{"compound": "Cd3S2Se", "space_group": "P3m1", "system": "As replacing Se (site 1 of 2), on 1 of 6 sublattice sites", "method": "DFT (PBE)", "energy of substitution [eV]": 1.93}
{"compound": "MgCdTe2", "space_group": "P3m1", "system": "Sb replacing Te (next to 3 Cd and 1 Mg), on 1 of 18 sublattice sites", "method": "r2SCAN meta-GGA", "energy of substitution [eV]": 2.01}
{"compound": "YSc2N3", "space_group": "C2/m", "system": "Ga substituting for Sc, 1 in 10", "method": "DFT (PBE)", "remark": "doubtful: it includes the strain energy of another functional's geometry", "energy of substitution [eV]": 4.34}
{"compound": "AgCuAl3", "space_group": "P3m1", "system": "In replacing Ag, on 1 of 6 sublattice sites", "method": "PET-OMat-S (machine-learned potential)", "energy of substitution [eV]": 1.49}
{"compound": "NbMoSSe3", "space_group": "P3m1", "system": "As replacing Se (site 1 of 3), on 1 of 12 sublattice sites", "method": "optB88-vdW", "energy of substitution [eV]": 1.48}
{"compound": "HfTiO4", "space_group": "C2/m", "system": "Ta replacing Hf, on 1 of 6 sublattice sites", "method": "PET-OMat-S (machine-learned potential)", "energy of substitution [eV]": 1.83}
{"compound": "ZrSnS2Se2", "space_group": "P3m1", "system": "Ga replacing Sn, on 1 of 4 sublattice sites", "method": "DFT-LDA", "remark": "doubtful: it includes the strain energy of another functional's geometry", "energy of substitution [eV]": 0.43}
{"compound": "TiW3Al2C2", "space_group": "P3m1", "system": "V substituting for W (site 2 of 3), 1 in 12", "method": "r2SCAN meta-GGA", "energy of substitution [eV]": -1.52}